VRh3 in R-3m; optPBE-vdW; density of states within about 0.4 eV of the Fermi energy: 0.837 states/eV per atom
GaAlRh<sub>2</sub>Y in Fmm2; rSCAN; density of states within about 0.4 eV of the Fermi energy: 0.461 states/eV per atom
orthorhombic BaTiRhP2 in F222, No. 22; r²SCAN+SOC; density of states within about 0.4 eV of the Fermi energy: 0.430 states/eV per atom
Bi<sub>2</sub>SnGaZnSb in Imm2; DFT (PBEsol) (remark: doubtful); density of states within about 0.4 eV of the Fermi energy: 0.163 states/eV per atom
FeAlO4 in P21/c, on the lattice of RuAlO4; DFT (r2SCAN); density of states within about 0.4 eV of the Fermi energy: 0.152 states/eV per atom; spin polarisation near the Fermi level: -20.95 %; maximum atom-resolved spin moment: 2.395 μ_B
Zn<sub>4</sub>AuCuLa<sub>2</sub>Ge<sub>2</sub> in Amm2; AM05; density of states within about 0.4 eV of the Fermi energy: 0.402 states/eV per atom
BiCu<sub>4</sub>Ag<sub>4</sub>Sb<sub>3</sub> in P-43m; hybrid DFT (HSE06); density of states within about 0.4 eV of the Fermi energy: 0.328 states/eV per atom; Γ-point frequency of the computational cell's topmost phonon branch: 179.5 cm⁻¹; E<sub>mix</sub> (ref. AgCuSb and AgCuBi, both F-43m): 0.086 meV/atom
ZnCu<sub>2</sub>CdBa in F222; DFT (r2SCAN); density of states within about 0.4 eV of the Fermi energy: 0.514 states/eV per atom
W<sub>2</sub>VN<sub>3</sub> in P-62c; vdW-DF-cx; density of states within about 0.4 eV of the Fermi energy: 0.525 states/eV per atom
Mg2Al3In3 in C222; DFT (LDA); density of states within about 0.4 eV of the Fermi energy: 0.390 states/eV per atom; E<sub>mix</sub> (ref. MgIn<sub>3</sub> and MgAl<sub>3</sub>, both I4/mmm): 53.23 meV/atom
MoTiGeC<sub>3</sub> in P3m1; DFT (r2SCAN); density of states within about 0.4 eV of the Fermi energy: 0.166 states/eV per atom
PbMgGeO<sub>4</sub> in Pmc2<sub>1</sub>, constrained to the CdPbGeO<sub>4</sub> lattice; DFT (PBEsol); density of states within about 0.4 eV of the Fermi energy: 0.121 states/eV per atom